DFT results

With r2SCAN, we obtain for Ni3Sn-type InTi3 (calculated at 600 K) a 50% thermal conductivity accumulation frequency of 85 cm-1 and a 90% thermal conductivity accumulation frequency of 192 cm-1.